Computed values

Ge2 Ir2 La1 (P4/nmm), r2SCAN-relaxed structure
functional: DFT-r2SCAN
G/A (ballistic) across (001): 0.196 ×10¹⁵ S/m²
G/A (ballistic) across (100): 0.553 ×10¹⁵ S/m²
G/A (ballistic) across (110): 0.536 ×10¹⁵ S/m²
G/A (ballistic) across (101): 0.524 ×10¹⁵ S/m²
G/A (ballistic) across (111): 0.521 ×10¹⁵ S/m²

TiI₄ adsorbed on the TiSi₂ (131) facet terminated by silicon and titanium (C54 structure, a axis shortest, c axis longest)
functional: detailed balance with unit sticking on rev-vdW-DF2
remark: this method missed its lab check on binding energies; some starts fell apart, so it may be short-lived
desorption rate constant at 200 °C, log10(k/s⁻¹): -24.5
desorption rate constant at 300 °C, log10(k/s⁻¹): -17.2
desorption rate constant at 400 °C, log10(k/s⁻¹): -12.1

copper dialuminide (CuAl₂) (I4/mcm), freestanding 0.5-nm-thick (100)-oriented thin film, atomic layers: 5, termination: Al on both faces, as-cut spacing to next Al layer: 1.09 Å, temperature: 300 K, transport direction: [001], projection: atomic spheres
functional: DFT-r2SCAN
relative contribution of atomic layer 1 from the top (aluminum) to the ballistic conductance: 17.5 %
relative contribution of atomic layer 2 from the top (aluminum) to the ballistic conductance: 15.5 %
relative contribution of atomic layer 3 from the top (copper) to the ballistic conductance: 34.0 %

hydroxylated monoclinic HfO2(-111), with 2.3 terminal OH and 2.3 bridging OH per nm², band of the rock of CH2 bonded to C and S (mixed with the rock of CH3 bonded to C; one mode per cell) at the reacting site after the step OH* + EtSH → SEt* + H2O, 1.3 nm² cell
functional: r²SCAN+rVV10
remark: such values missed their lab check in r2SCAN+rVV10; the product may have lower forms
harmonic vibrational frequency: 767 1/cm
harmonic wavenumber with deuterium substituted for hydrogen: 569 1/cm

gas-phase reaction Pt(acac)2 + AlH₃ → PtH(acac) + AlH₂(acac), acac: acetylacetonate
functional: transition-state theory with Eckart tunneling on ωB97M-V//ωB97X-D3(BJ)
remark: not checked against measurements; a far lower saddle may exist; overstated, as the saddle lies below the reactants
log10 of the per-collision reaction probability at 100 °C in the high-pressure limit: -1.1
log10 of the per-collision reaction probability at 200 °C in the high-pressure limit: -1.7
log10 of the per-collision reaction probability at 300 °C in the high-pressure limit: -2.1
log10 of the per-collision reaction probability at 400 °C in the high-pressure limit: -2.4

dissociative electron ionisation of isolated MoCl(CO)₂ (products: MoCl(CO), CO⁺, 2 e⁻)
functional: CCSD(T)//ωB97X-D3(BJ)
remark: not checked against measurements; a ground state's spin is unsure
thermodynamic threshold (T = 0 K): 15.21 eV

the gas-phase protolysis Al(CH3)3 + (CH3)3CNH2 → Al((CH3)3CNH)(CH3)2 + CH4
functional: PBE0-D3(BJ)//ωB97X-D3(BJ)
reaction enthalpy ΔHr (298 K): -94.7 kJ mol⁻¹

Ni_4 on single-layer WSe₂, lowest-energy non-flat-lying structure
functional: r²SCAN+rVV10
smallest Ni-Ni separation within the cluster: 2.33 Å
d_min to surface Se: 2.22 Å
Q_Bader of the cluster: 0.50 e
Σm_Hirshfeld over the cluster atoms (spin only): 0.2 Bohr magnetons
cluster adhesion energy referenced to the unrelaxed gas-phase cluster in its supported shape (positive means bound): 4.99 eV

α-quartz silica, Pb(Si), charge +1, spin 1/2, about C1 symmetry, nucleus: O with 2 Si at 1.59 to 1.64 Å, 2.49 Å from the atom with the most spin
functional: DD-PBE0 on HSE06 geometries
remark: HSE06, which gave the structure, may spread the hole too far
¹⁷O isotropic hyperfine coupling constant: -5.32 MHz
¹⁷O anisotropic hfi parameter (A∥ − a)/2: -10.0 MHz
oxygen-17 quadrupole coupling constant (QCC): -5.25 MHz
N↑ − N↓ in the atom's Voronoi cell: 0.050 electrons

gaseous MoHCl⁻, sextet, anion of: chlorohydridomolybdenum
functional: ωB97X-D3(BJ)
Mo–H interatomic distance: 1.841 Å
Mo–Cl interatomic distance: 2.477 Å
Cl-Mo-H bond angle: 180 °

Si–N bond cleavage in the silicon oxynitride cluster model Si(OSiH₃)₃-NHSiH₃ by F⁻ in aqueous solution, 1 M etchant, 3 more waters treated explicitly, associative channel
functional: PBE0-D3(BJ)/SMD//B3LYP-D4
remark: this method missed its lab check
G_rel of the reactant complex (RC) at 25 °C, with the infinitely separated reactants set to zero: 28.2 kJ mol⁻¹
ΔG_TS1 referenced to the separate reactants (Si–O bond making and H transfer, T = 25 °C): 79.4 kJ mol⁻¹
relative Gibbs energy of intermediate 1 (adduct, 25 °C, separated reactants = 0): 63.1 kJ mol⁻¹
ΔG‡ of TS2 (2 H transfers) measured from the separated reactants at 25 °C: 76.8 kJ mol⁻¹
ΔG of the second intermediate vs. separated reactants (adduct, 25 °C): 36.1 kJ mol⁻¹
TS3 free energy referenced to the free reactants (Si-F bond making, 25 °C): 75.9 kJ mol⁻¹

Ca + Pt system (two neutral atoms in free space), lowest-energy state found, with respect to the isolated atoms
functional: scalar-relativistic PBE0
remark: not checked against measurements; lacks spin-orbit coupling, which matters here
interatomic potential energy U(r) at r = 1.6 Å: 5.215 eV
interatomic potential energy U(r) at r = 1.8 Å: -0.510 eV
interatomic potential energy U(r) at r = 2 Å: -2.731 eV

interstitial H near the interface of amorphous HfO2 on amorphous InGaZn4O7, 5.8 Å into the amorphous HfO2 from interface 2, bonded to 1 O at charge +1, bonded to 2 Hf at charge -1
functional: TASK
remark: one site in one model; its depth differs with its charge; the same calculation in HSE06 missed its lab check
effective correlation energy U_eff at charge state 0: -3.98 eV

bare Ru(0001) surface, tricarbonyl(2,3-dimethylbutadiene)ruthenium adsorbed, supercell area of 1.01 nm²
functional: r²SCAN+rVV10
shift in the slab cell's dipole moment caused by adsorption (positive end towards vacuum counted as positive): 0.56 e Å
adsorbate-induced work function shift: -1.03 eV
zero-point energy (ZPE) contribution to the adsorption energy: -0.05 eV
entropy change upon adsorption within the harmonic approximation, T = 250 °C, p = 1 bar: -247 J/(mol K)

clean TiN (100) facet, reaction Ru(EtCp)2 → C14H17Ru* + H* (by C-H scission, on the surface's metal atoms; Ru(EtCp)2 = bis(ethylcyclopentadienyl)ruthenium) at a full inhibitor layer of hexanethiol (bound by HexSH → C6H13S* + ½ H2; 5.6 per nm²), 1.78 nm² supercell, gas pressure 10 Pa
functional: transition-state theory on optB88-vdW//r²SCAN+rVV10
remark: not checked against measurements; from a constrained structure, not a true saddle; its electronic state is in doubt; with estimated vibrations
Arrhenius activation energy of the reaction from the adsorbed state at 250 °C: 6.93 eV
log10 of the forward rate constant from the adsorbed state (s⁻¹) at 250 °C: -53.2

Al7 Ga1 N8 (Cm), Zn(Al), ordered compound, not a random alloy, Wyckoff site 2a, 4 × N at d_avg = 1.90 Å
functional: DFT-HSE06
remark: not checked against measurements
ZPL energy for electron capture by the 0 charge state: 4.41 eV
Franck–Condon shift for electron capture at charge 0: 0.56 eV
average vibrational quantum for electron capture by a centre of charge 0: 76 meV
S (Huang–Rhys, lower bound) for e⁻ capture at q = 0: 7.4
classical barrier for nonradiative electron capture in the 0 charge state: 6.64 eV
PL band maximum ħω_max for radiative capture of a CBM electron in charge state 0: 3.85 eV

added K atom in a-Al₂SiO₅, EF = E_CBM − Eg/2
functional: r²SCAN+rVV10 on r²SCAN geometries
remark: not checked against measurements; a learned potential made the glass
charge state with the lowest formation energy: 1 e

gas-phase reaction Pt(CO)3(PF3) → Pt(CO)2(PF3) + CO
functional: PBE0-D3(BJ)
remark: not checked against measurements
bond dissociation enthalpy at 298 K: 77.4 kJ mol⁻¹
reaction entropy ΔSr (298 K, 1 bar): 174 J/(mol K)

non-crystalline InGaZnO₄ with 6.9 surface OH groups per square nanometer, reaction O-H* + MoO2Cl2 → O-MoOCl2(OH)*, supercell area of 1.16 nm²
functional: rev-vdW-DF2//r²SCAN+rVV10
remark: r2SCAN+rVV10 missed its lab check on barriers; a lower path may exist; one patch of a glass that a learned potential made; the slab has a lower form
saddle-point energy relative to the isolated reactants: -0.89 eV

a-InGaZnO (In:Ga:Zn = 1:3:6), Zn atom (bonded to 4 O; 3.56 Å from the defect) at an O vacancy (charge +2; the missing O was bonded to 1 Ga and 2 Zn; nearest metals Zn at 1.9 Å, Ga at 2.4 Å, Zn at 2.5 Å, Ga at 2.8 Å and Zn at 3.6 Å)
functional: DFT-r2SCAN
remark: such values missed their lab check; a learned potential made the glass
electric quadrupole interaction constant C_Q(⁶⁷Zn): 28.0 MHz
EFG tensor asymmetry: 0.19

gas-phase dissociation BH2(OMe)⁺ → BH(OMe) + H⁺
functional: ωB97M-V//ωB97X-D3(BJ)
remark: not checked against measurements
ΔE_diss(0 K): 7.63 eV

a-InGaZnO (In:Ga:Zn = 3:1:1), Ga atom (with a share of the trapped electrons; neighbours O at 1.91, 1.93, 2.06 and 2.23 Å; nearest metal In at 2.68 Å; 1.56 Å from the defect) at an O vacancy (charge 0; the missing O was bonded to 1 In and 2 Ga; nearest metals Ga at 1.6 Å, In at 1.7 Å, Ga at 2.4 Å, Zn at 2.6 Å and In at 3.4 Å)
functional: DFT-r2SCAN
remark: such values missed their lab check; a learned potential made the glass
⁷¹Ga NMR quadrupolar coupling parameter C_Q: 18.3 MHz
EFG tensor asymmetry: 0.12

gas-phase oxygen transfer Ir(acac)(CO) + N2O → IrO(acac)(CO) + N2, acac: acetylacetonate
functional: ωB97M-V//ωB97X-D3(BJ)
remark: this method missed its lab check on transition metals' reaction enthalpies; strong spin-orbit coupling is left out
reaction enthalpy ΔHr (298 K): -235.7 kJ mol⁻¹
reaction free energy ΔG at 100 °C and 1 bar: -238.3 kJ mol⁻¹
reaction free energy ΔG at 200 °C and 1 bar: -239.0 kJ mol⁻¹
reaction free energy ΔG at 300 °C and 1 bar: -239.9 kJ mol⁻¹
reaction free energy ΔG at 400 °C and 1 bar: -240.8 kJ mol⁻¹

pentamagnesium digallide (Mg₅Ga₂) (Ibam), structure optimized with r2SCAN, axes chosen so that b > a > c
functional: PBEsol + Boltzmann transport with a constant mean free path
remark: the same calculation in r2SCAN missed its lab check; the mean Hall coefficient's sign depends on the scattering that is assumed
295 K ordinary Hall coeff. (low field, B along a, − for electrons, + for holes): -0.764 ×10⁻¹⁰ m³/C
low-field Hall coefficient R0 for H ∥ b at T = 295 K: -0.414 ×10⁻¹⁰ m³/C
low-field ordinary Hall coefficient RH at 295 K for B ∥ c: 0.735 ×10⁻¹⁰ m³/C
direction-averaged ordinary low-field Hall coefficient RH at 295 K (negative for electrons): -0.148 ×10⁻¹⁰ m³/C